Simulation summary

formula & case & functional & remark & harmonic wavenumber [cm-1] \\
\hline
α-cristobalite SiO2(101) with 4.9 single silanols per nm² & band of the skeletal bend at C bonded to O and Ru (mixed with the skeletal bend at Ru bonded to two C and three O; torsion of OH bonded to Si; the lower in wavenumber of 2 such; one mode per cell) at the reacting site after the step O-Ru(C5H5)(CO)2* + H2O → O-Ru(OH)(CO)2* + CpH (earlier: RuCpEt(CO)2 binds at O-H and loses Et as C2H6), 1.6 nm² cell & rev-vdW-DF2 & such values missed their lab check in r2SCAN+rVV10; the product may have lower forms; less sure, as it couples to atoms that were held & 468 \\